DFT results

[PBEsol] ZrO₂ with the tetragonal P42/nmc structure, clamped to the polar phase's (111) plane at +3% biaxial strain, in its own lowest orientation (remark: not checked against measurements; the tetragonal cell is distorted, and is tetragonal only on average; the atoms moved further after the cell was relaxed, which leaves some stress): one third of the trace of the optical dielectric tensor = 5.36
[RPBE ΔSCF on r2SCAN+rVV10 geometries] clean (010)-oriented NiSi surface (Pnma convention, b shorter than a and c), surface Si atom (bonded to 4 Ni and Si, and to Sn of the adsorbate; level with the adsorbate-free surface's top heavy atom) beside intact adsorbed SnCl4, coverage 0.89 per nm² (remark: its lab check passed, but had no case like this; the thin slab distorts; the surface is metastable, as it has a lower form; partly dissociated, with a bond stretched by over 18%; at best metastable, as a reacted form is lower): BE(Si 2p3/2) relative to the Fermi edge with single-line experimental calibration = 99.51 eV, XPS chemical shift of Si 2p3/2 from the substrate component = -0.16 eV
[LAK on r2SCAN geometries] InGaZnO₄ (amorphous), O atom (bonded to 2 In and 1 Ga; 2.54 Å from the defect) at an O vacancy (charge +2; the missing O was bonded to 2 In and 2 Zn; nearest metals Zn at 2.1 Å, In at 2.3 Å, In at 2.4 Å, Zn at 2.6 Å and Ga at 3.2 Å) (remark: such values missed their lab check; a learned potential made the glass): ¹⁷O QCC (C_Q) = 3.81 MHz
[PBE0-D3(BJ)//ωB97X-D3(BJ)] the gas-phase dissociative ionization e⁻ + PbOF2 → PbF2⁺ + O + 2 e⁻ (remark: not checked against measurements): 0 K thermochemical limit for the reaction = 11.73 eV
[HSE06 on r2SCAN geometries] In-Ga-Zn oxide (amorphous, 1:2:1 metal atomic ratio), O atom (bonded to 1 In, 2 Ga and 1 Zn; 3.87 Å from the defect) at an O vacancy holding one H (charge -1; as H on metal; the missing O was bonded to 3 Ga; nearest metals Ga at 1.4 Å, Zn at 2.0 Å, Ga at 2.3 Å, Zn at 3.0 Å and Ga at 3.2 Å) (remark: such values missed their lab check; a learned potential made the glass; metals trap two of the electrons, and in HSE06 such forms are almost never as stable as charge +1): ¹⁷O QCC (C_Q) = 2.62 MHz
[r²SCAN] amorphous ternary oxide containing indium and zinc in a mole ratio of 1 to 5, O vacancy (charge +1; the missing O was bonded to 1 In and 4 Zn; nearest metals Zn at 2.0 Å, Zn at 2.0 Å, Zn at 2.0 Å, In at 2.5 Å and Zn at 2.7 Å) (remark: not checked against measurements; a learned potential made the glass; it may ionize in a larger cell; this form is never the stable one in HSE06): rms width of the whole ESR spectrum from In, Ga and H hyperfine coupling = 16.4 mT, overall ESR hyperfine broadening from In, Ga and H nuclei (standard deviation σ, single dominant nucleus excluded) = 10.7 mT, fractional spin participation ratio in a supercell of approximately 150 atoms = 0.106
[r²SCAN] Si dangling bond (backed by one Ge, one O and one Si) with added CH3 near the interface of HfO2/SiO2 on Si0.75Ge0.25(001) strained to Si, 0.6 Å into the Si0.75Ge0.25 from interface 1, the upper (001) face of Si0.75Ge0.25 against SiO2 (remark: one site in one model; shallow levels aren't counted; a lower structure may be missing): equilibrium defect charge state across the full band gap of Si₀.₇₅Ge₀.₂₅ = 0.00 e
[PBE0-D3(BJ)/SMD//B3LYP-D4] aqueous cleavage of the Si-H bond of Si(SiH3)(CH3)(OH)-H (a cluster model of silicon with carbon) by F⁻, 3 further explicit waters, etchant at 1 mol/L, associative path (remark: this method missed its lab check; the change with temperature is unreliable): log10(k_Eyring/s⁻¹) per bond at 80 °C with 1 mol/L etchant = -0.7